DFT results

LiInGeS4 (I-4) by PET-OMAD-S+D3(BJ) (machine-learned potential) -> volume 21.9 Å³ per atom
Pt3Ag7 (C2/m), +1.5% biaxial strain in the (001) plane by PBEsol -> volume 16.2 Å³ per atom
C18H10Br2N2 (P21/c, #14) by r²SCAN+D3(BJ) -> volume 10.5 Å³ per atom
NbS5TeW2 (P3m1, #156) by LDA -> volume 18.5 Å³ per atom